First-principles data

Within DFT-PBEsol, Cd2Hg4Se3S3 (P1) is found to have a transverse wave speed c_T in a polycrystalline solid of 1.460 km/s and a Debye temperature from elastic wave velocities of 163.8 K.
Within DFT-HSE06, Cu1 La1 Sb1 (P-6m2, No. 187) is found to have a transverse wave speed c_T in a polycrystalline solid of 2.673 km/s and a Debye temperature from elastic wave velocities of 301.6 K.
Al1 Au1 Ga1 Mg4 Pt3 (P1, No. 1) was studied in PET-OMat-S (machine-learned potential), where its transverse wave speed c_T in a polycrystalline solid equals 1.936 km/s and its Debye temperature from elastic wave velocities equals 246.3 K.
Fe1 Ga6 Ru1 (Pmn21, No. 31) was studied in PET-OMat-S+D3(BJ) (machine-learned potential), where its transverse wave speed c_T in a polycrystalline solid equals 2.952 km/s and its Debye temperature from elastic wave velocities equals 383.1 K.
Mg8 O1 Te7 (P3m1, No. 156) was studied in PET-MAD-S 1.6 (machine-learned potential), where its transverse wave speed c_T in a polycrystalline solid equals 1.932 km/s and its Debye temperature from elastic wave velocities equals 208.5 K.
Within SevenNet-0 (machine-learned potential), Au3 Ba2 O6 Sr1 (C2/m, No. 12) is found to have a transverse wave speed c_T in a polycrystalline solid of 1.257 km/s and a Debye temperature from elastic wave velocities of 149.4 K.
Within SevenNet-0 (machine-learned potential), TiNbCo10 (C2/m) is found to have a transverse wave speed c_T in a polycrystalline solid of 2.674 km/s and a Debye temperature from elastic wave velocities of 396.1 K.
Ag1 V3 (Cmmm, No. 65) was studied in DFT-HSE06, where its transverse wave speed c_T in a polycrystalline solid equals 2.477 km/s and its Debye temperature from elastic wave velocities equals 343.8 K.